Computed values

Formula & Symmetry & Case & Functional & Substitution energy E$_{sub}$ [eV] \\
\hline
AuLa$_{5}$Ru$_{2}$ & Fmmm & point defect Co$_\text{Ru}$, 1 of 8 replaced & DFT (PBEsol) & 0.49 \\